DFT results

At the HSE06 hybrid DFT level, PuInTl2Br8 (space group P2/m, monoclinic) shows a calculated band gap of 2.60 eV.
At the r2SCAN meta-GGA level, AgRuVO6 (space group C2/c) shows a calculated band gap of 0.08 eV.